First-principles data

[r2SCAN+rVV10] ordered Ba0.8Sr0.2S (Immm, #71): hole mass (along b) = 0.79 m_e, hole mass (along a) = 1.0 m_e, hole mass (along c) = 1.0 m_e
[r2SCAN] RaReO4 (I41/a, #88): hole mass (in the ab plane) = 14 m_e
[r2SCAN+rVV10] SrP4 (P21/c, #14): hole mass (at 19° from a) = 0.34 m_e, hole mass (at 19° from the normal to the ab plane) = 0.53 m_e, hole mass (along b) = 0.85 m_e
[r2SCAN+rVV10] ordered Cs0.5Rb0.5YbP (P4mm, #99): hole mass (in the ab plane) = 39 m_e
[r2SCAN] RaPm2PdO5 (P4/mbm): hole mass (in the ab plane) = 4.6 m_e, hole mass (along c) = 3.3 m_e
[r2SCAN] ordered Rb0.5Li0.5OsO4 (C2/m, #12): hole mass (at 8° from [101]) = 29 m_e, hole mass (along b) = 30 m_e
[r2SCAN] SrCuF5 (C2/c, #15): hole mass (along b) = 4.6 m_e, hole mass (normal to the bc plane) = 13 m_e
[r2SCAN+U] CrB2O4 (C2/c, #15): hole mass (along b) = 2.5 m_e, hole mass (at 7° from the normal to the bc plane) = 43 m_e
[r2SCAN] PbCeTeO6 (P-31c, #163): hole mass (in the ab plane) = 0.90 m_e, hole mass (along c) = 0.74 m_e
[r2SCAN+rVV10] δ-CsPbI3 (Pnma, #62): hole mass (along c) = 1.2 m_e, hole mass (along b) = 1.6 m_e, hole mass (along a) = 1.7 m_e
[r2SCAN+U] Li2Mn3SbO8 (C2/m, #12): hole mass (along b) = 1.1 m_e, hole mass (at 15° from the normal to the ab plane) = 2.1 m_e, hole mass (at 15° from a) = 31 m_e
[r2SCAN] SrNiOS (P4/nmm, #129): hole mass (in the ab plane) = 0.86 m_e, hole mass (along c) = 27 m_e